With DD-r2SCANH with spin-orbit coupling, we obtain for SrWSiN₄ in No. 1 an offset of the lowest direct gap above the band gap computed with DD-r²SCANH of 0.06 eV. Calculations on LiSrAlF₆ in No. 163 with DD-r2SCANH with spin-orbit coupling yield an offset of the lowest direct gap above the band gap computed with DD-r²SCANH of 0.03 eV. With DD-r2SCANH with spin-orbit coupling, we obtain for Zr(TeO3)2 in P21/c an offset of the lowest direct gap above the band gap computed with DD-r²SCANH of 0.00 eV. Calculations on GeVO₄F in No. 11 with DD-r2SCANH with spin-orbit coupling yield an offset of the lowest direct gap above the band gap computed with DD-r²SCANH of 0.12 eV. Calculations on BaWSiN₄ in No. 173 with DD-r2SCANH with spin-orbit coupling yield an offset of the lowest direct gap above the band gap computed with DD-r²SCANH of 0.09 eV. With DD-r2SCANH with spin-orbit coupling, we obtain for GaSiAsSe in No. 12 an offset of the lowest direct gap above the band gap computed with DD-r²SCANH of 0.00 eV. Calculations on defect chalcopyrite HgGa₂S₄ with DD-r2SCANH with spin-orbit coupling yield an offset of the lowest direct gap above the band gap computed with DD-r²SCANH of 0.00 eV. With DD-r2SCANH, we obtain for TbPoF in P213 (remark: 4f levels left out) an offset of the lowest direct gap above the band gap computed with DD-r²SCANH of 0.00 eV. With DD-r2SCANH with spin-orbit coupling, we obtain for columbite-type SnO₂ an offset of the lowest direct gap above the band gap computed with DD-r²SCANH of 0.00 eV. With DD-r2SCANH with spin-orbit coupling, we obtain for CsAlTiO4 in F-43m an offset of the lowest direct gap above the band gap computed with DD-r²SCANH of 0.00 eV. Calculations on TiSnF6 in P1 with DD-r2SCANH with spin-orbit coupling yield an offset of the lowest direct gap above the band gap computed with DD-r²SCANH of 0.03 eV. With DD-r2SCANH with spin-orbit coupling, we obtain for V₂WO₈ in No. 8 an offset of the lowest direct gap above the band gap computed with DD-r²SCANH of 0.35 eV. Calculations on C₁₀H₁₇ in No. 2 with DD-r2SCANH yield an offset of the lowest direct gap above the band gap computed with DD-r²SCANH of 0.05 eV. Calculations on CuBS in R3m with DD-r2SCANH with spin-orbit coupling yield an offset of the lowest direct gap above the band gap computed with DD-r²SCANH of 0.23 eV. With DD-r2SCANH with spin-orbit coupling, we obtain for TiO(SeO₃) in No. 7 an offset of the lowest direct gap above the band gap computed with DD-r²SCANH of 0.08 eV. Calculations on Lu₄In₂O₉ in No. 165 with DD-r2SCANH with spin-orbit coupling yield an offset of the lowest direct gap above the band gap computed with DD-r²SCANH of 0.02 eV.